Simulation summary

Q: What does r2SCAN give for ZrCoBi2 [P3m1]?
A: The net magnetic moment μ is 0.00 Bohr magnetons per atom.

Q: What does r2SCAN give for monoclinic LiCuSi2B12 [Pc]?
A: The net magnetic moment μ is 0.00 Bohr magnetons per atom.

Task: estimate the r2SCAN result for RbBa3NbO6 [R-3c].
Answer: net magnetic moment μ 0.00 Bohr magnetons per atom

Q: What does r2SCAN give for monoclinic RhCu9Al8 [P2/c]?
A: The net magnetic moment μ is 0.00 Bohr magnetons per atom.

Q: What does r2SCAN+rVV10 give for monoclinic RbTaNb2O8 [C2/c]?
A: The net magnetic moment μ is 0.00 Bohr magnetons per atom.

Q: What does r2SCAN+rVV10 give for CsAgHfSe2S [Pnma]?
A: The net magnetic moment μ is 0.00 Bohr magnetons per atom.

Q: What does HSE06 give for tetragonal ordered Mg0.5Cd0.5S [P-4m2]?
A: The net magnetic moment μ is 0.00 Bohr magnetons per atom.

Task: estimate the r2SCAN result for tetragonal V2S [P4/nmm] (remark: the magnetic order is undecided).
Answer: net magnetic moment μ 0.00 Bohr magnetons per atom

Q: What does r2SCAN give for rhombohedral KInO2 [R-3m]?
A: The net magnetic moment μ is 0.00 Bohr magnetons per atom.

Q: What does r2SCAN give for rhombohedral CoNiSi2 [R3]?
A: The net magnetic moment μ is 0.00 Bohr magnetons per atom.

Q: What does r2SCAN give for Mg3Co2Ga7 [C2/c]?
A: The net magnetic moment μ is 0.00 Bohr magnetons per atom.

Task: estimate the r2SCAN result for Li5IrSn2 [P-4m2].
Answer: net magnetic moment μ 0.00 Bohr magnetons per atom

Q: What does r2SCAN+rVV10 give for trigonal ordered BeHf0.5Zr0.5Te [P-3m1]?
A: The net magnetic moment μ is 0.00 Bohr magnetons per atom.

Q: What does r2SCAN give for rhombohedral PtAg2F [R-3m]?
A: The net magnetic moment μ is 0.00 Bohr magnetons per atom.

Q: What does r2SCAN+rVV10 give for rhombohedral ordered Mg0.5Cd0.5Te0.5Se0.5 [R3m]?
A: The net magnetic moment μ is 0.00 Bohr magnetons per atom.

Task: estimate the HSE06 result for monoclinic Li2FeCrO4 [C2/m] (remark: the magnetic order is undecided).
Answer: net magnetic moment μ 0.25 Bohr magnetons per atom

Q: What does r2SCAN give for monoclinic Mo2OS3 [Cm]?
A: The net magnetic moment μ is 0.00 Bohr magnetons per atom.

Q: What does r2SCAN+rVV10 give for FrPaS3 [Pm-3m]?
A: The net magnetic moment μ is 0.00 Bohr magnetons per atom.

Q: What does r2SCAN give for hexagonal Hf2Fe3Si [P63/mmc]?
A: The net magnetic moment μ is 0.74 Bohr magnetons per atom.

Task: estimate the r2SCAN result for tetragonal Ba4Cu2OSe2F4 [P-4m2].
Answer: net magnetic moment μ 0.00 Bohr magnetons per atom

Q: What does r2SCAN give for orthorhombic Ca5YGe3 [Imm2]?
A: The net magnetic moment μ is 0.00 Bohr magnetons per atom.

Task: estimate the r2SCAN result for hexagonal BeGeO3 [P63cm].
Answer: net magnetic moment μ 0.00 Bohr magnetons per atom

Task: estimate the HSE06+D3 result for trigonal GaSn3I5Cl4 [P-3].
Answer: net magnetic moment μ 0.00 Bohr magnetons per atom

Q: What does r2SCAN give for orthorhombic ThRu2Si2 [Fddd]?
A: The net magnetic moment μ is 0.00 Bohr magnetons per atom.